First-principles data

Crystal, Space group, Method, Remark, Result
triclinic Co3Li2F12, P1, r2SCAN+U, the magnetic order is undecided, magnetic moment per atom 0.00 Bohr magnetons per atom
hexagonal ZnLaSi, P-6m2, DFT (r2SCAN), -, ρ 5.69 g/cm³; signed distance to the hull of all other phases (positive above) -35 meV per atom; cohesive energy of the solid 4.07 eV atom⁻¹; electronic density of states at the Fermi level N(EF) 0.60 per eV per atom
monoclinic FeCoCa2O6, P2_1/c, r2SCAN+U, -, enthalpy of formation -2.06 eV atom⁻¹
tetragonal CuRb2F5, P4/mmm, hybrid DFT (HSE06), -, computed energy band gap 3.58 eV